## appearance of O⁺ from gaseous RuOCl2 under electron impact (co-products: RuCl2 + 2 e⁻)
B2GP-PLYP-D3(BJ)//ωB97X-D3(BJ) results
remark: not checked against measurements; a ground state's spin is unsure
thermodynamic threshold energy at 0 K: 18.35 eV

## (111) surface of iridium with 25% of its fcc hollows occupied by oxygen in a 2×2 superstructure, surface O atom (bonded to Ir, and to Mo of the adsorbate; 0.8 Å above the adsorbate-free surface's top heavy atom) beside intact adsorbed MoO2Cl2, 0.98 nm⁻² coverage
PBEsol ΔSCF on r2SCAN+rVV10 geometries results
remark: its lab check passed, but had no case like this; a bond of the surface opens
O 1s core-level binding energy relative to EF (calibrated against one experimental peak): 530.02 eV

## free pair of neutral chromium and tungsten atoms, lowest unrestricted SCF solution located
scalar-relativistic r2SCAN results
remark: spin-contaminated, so the true ground state's may differ
net number of unpaired electrons at 0.7 Å: 0.00
net number of unpaired electrons at 1.8 Å: 0.00
net number of unpaired electrons at 2 Å: 0.00

## the aqueous conversion of [Zr(C3H2O4)(OH)2(H2O)4] (dodecahedral, singlet, ligand bound by 2 carboxyl O) to [Zr(C3H2O4)(OH)2(H2O)2] (octahedral, singlet, ligand bound by 2 carboxyl O), balanced by liquid water; ligand, in any protonation state: malonate
ωB97M-V/SMD//B3LYP-D4 with 12 explicit outer waters and a learned potential's vibrations results
remark: not checked against measurements; unsure by about 10 kJ/mol
standard Gibbs energy change (ΔG°, 25 °C): 4.0 kJ/mol

## Si(111) with an overlayer of SiO2, Si atom (bonded to 3 O at 1.62 to 1.64 Å and 1 Si at 2.38 Å; 1.4 Å from the defect's centre; 3.7 Å into the amorphous SiO2 from the interface) at an O vacancy (charge 0; 5.1 Å into the amorphous SiO2 from the interface) in a stack
r2SCAN ΔSCF on HSE06 geometries results
remark: atoms' shifts narrowly missed their lab check; one small model of the interface; the frozen core made Si's shifts 12% too large in test molecules
defect-induced shift in the Si 2p binding energy of the same atom: -0.65 eV

## appearance of F⁺ from gaseous TaF4(NCO) under electron impact (co-products: TaF3(NCO) + 2 e⁻)
B2GP-PLYP-D3(BJ)//ωB97X-D3(BJ) results
remark: not checked against measurements
thermodynamic threshold energy at 0 K: 23.34 eV

## bare Ru(0001) slab, reaction Hf(MeCp)2Me(OMe) → Hf(MeCp)2(OMe)* + Me* (Hf(MeCp)2Me(OMe) = methoxo(methyl)bis(methylcyclopentadienyl)hafnium) at a full inhibitor layer of (dimethylamino)trimethylsilane (bound by SiMe3(NMe2) → SiC5H14N* + ½ H2; 1.9 per nm²), 1.57 nm² supercell
optB88-vdW//r2SCAN+rVV10 results
remark: not checked against measurements; from a constrained structure, not a true saddle; the inhibitors move aside, over an unknown barrier; the top may be a constrained point on the way into the layer
ΔE‡ relative to the separated reactants: 0.23 eV
activation energy from the adsorbed state: 1.08 eV
increase in TS energy caused by the inhibitor, relative to the uninhibited surface, each at its best site: 1.54 eV

## monoclinic (P21/c) HfO2 with uncompensated vacancies on 3.12% of the O sites, clamped to the polar phase's (111) plane at +2% biaxial strain, in its own lowest orientation, Hf32O62 cell
PBEsol results
remark: not checked against measurements
smallest of the three pseudocubic lattice parameters: 4.915 angstrom
length of the middle pseudocubic axis: 5.087 angstrom
longest pseudocubic axis: 5.298 angstrom

## gallium monophosphide, interstitial Cu atom (Cu_i)
r2SCAN results
net atomic charge of Cu from Bader analysis, defect charge state +1: 0.36 e
net atomic charge of Cu from Bader analysis, defect charge state 0: 0.20 e

## gas-phase reaction AlCl2(NEtMe) → AlCl2(NHMe) + C2H4
ωB97M-V//PBE0-D3(BJ) results
remark: not checked against measurements
ΔH(298 K) of reaction: 76.1 kJ/mol
Gibbs free energy change of the reaction at 298 K and 1 bar: 28 kJ/mol
Gibbs free energy change of the reaction at 500 K and 1 bar: -7 kJ/mol
Gibbs free energy change of the reaction at 700 K and 1 bar: -41 kJ/mol

## Cl on O's site in amorphous In-Zn oxide (In:Zn = 1:2), at an O site originally bonded to Zn at 2.02 Å, Zn at 2.04 Å, In at 2.09 Å, In at 2.16 Å
HSE06 results
remark: a learned potential made the glass; not checked against measurements; one site in one model
(+/-) CTL below the CBM: -1.28 eV

## surface reaction N2(ad) → 2 N(ad) on Mo(110) with coadsorbed NH (7.1 nm⁻²), surface cell area 1.12 nm²
RPBE//rev-vdW-DF2 results
remark: not checked against measurements; the layer has a lower arrangement that the search missed; the search may have missed a lower arrangement of the layer
reaction energy at infinite separation of the adsorbed species: -1.93 eV